Calculated properties

r2SCAN predicts that chalcopyrite ZnSnP2 (space group I-42d) has a Frohlich binding (hole) of 8 meV and a Frohlich binding (electron) of 4 meV. r2SCAN predicts that ordered In₀.₁₂₅Ga₀.₈₇₅As (space group F-43m) has a Frohlich binding (hole) of 5 meV and a Frohlich binding (electron) of 2 meV. r2SCAN predicts that Rb₂CaH₄ (space group I4/mmm) has a Frohlich binding (hole) of 434 meV and a Frohlich binding (electron) of 279 meV. r2SCAN gives CdP2 (space group Pna21) a Frohlich binding (hole) of 9 meV and a Frohlich binding (electron) of 9 meV. r2SCAN predicts that Ag3AuSe2 (space group I4132) has a Frohlich binding (hole) of 13 meV and a Frohlich binding (electron) of 6 meV. r2SCAN gives FeGa₃ (iron trigallide) (space group P4₂/mnm) a Frohlich binding (hole) of 21 meV and a Frohlich binding (electron) of 14 meV. r2SCAN predicts that hexagonal perovskite Ba₅Ta₄O₁₅ has a Frohlich binding (hole) of 298 meV and a Frohlich binding (electron) of 213 meV. r2SCAN gives chalcopyrite zinc silicon arsenide a Frohlich binding (hole) of 4 meV and a Frohlich binding (electron) of 5 meV.